RbTlCuAuI4 in C2 was studied in rev-vdW-DF2, where its heat of formation equals -0.8 eV atom⁻¹. Ti3Ir2NiAl3 in P-62m was studied in SevenNet-l3i5 (machine-learned potential), where its heat of formation equals -0.8 eV atom⁻¹. Within SevenNet-l3i5 (machine-learned potential), Ti3TaSi2 in Cmmm is found to have a heat of formation of -0.5 eV atom⁻¹. Within PBEsol, InCuOS in R-3m is found to have a heat of formation of -0.8 eV atom⁻¹. Within PET-MAD-S 1.6 (machine-learned potential), Cd3Te2Cl2 in I213 is found to have a heat of formation of -0.8 eV atom⁻¹. Within N12, Ti3VC2 in R-3m is found to have a heat of formation of -0.6 eV atom⁻¹. Sn5CdSe6 in C2/m was studied in PET-MAD-S 1.6 (machine-learned potential), where its heat of formation equals -0.5 eV atom⁻¹. Within MS0, ordered In0.5Al1.5NP in P3m1 is found to have a heat of formation of -0.5 eV atom⁻¹. BeHgZn2S4 in R3m was studied in HSE06, where its heat of formation equals -0.8 eV atom⁻¹. Within r2SCAN, Ca2AuBi in Fm-3m is found to have a heat of formation of -0.9 eV atom⁻¹. ordered ScGa0.5Al1.5 in R-3m was studied in rSCAN (remark: doubtful: it includes the strain energy of another functional's geometry), where its heat of formation equals -0.6 eV atom⁻¹. TaCr2N in Cmmm was studied in PBEsol, where its heat of formation equals -0.5 eV atom⁻¹. Within RPA@r2SCAN, Ti2SiMoC4 in P3m1 is found to have a heat of formation of 0.0 eV atom⁻¹. Zn5Se2Te3 in R3m was studied in MS1, where its heat of formation equals -0.5 eV atom⁻¹. CsGaTe2 in P-1 was studied in r2SCAN, where its heat of formation equals -0.9 eV atom⁻¹. BeHg2Se3 in Cmc21 was studied in optPBE-vdW, where its heat of formation equals -0.3 eV atom⁻¹.